1. diamond-cubic Ge in Fd-3m, C on Ge's site next to Sb on Ge's site, at the measured lattice, charge +1, C3v symmetry: hybrid DFT (HSE06) mean C–Ge distance over 3 neighbors of the defect C atom in a 64-site cell with one k-point 2.097 Å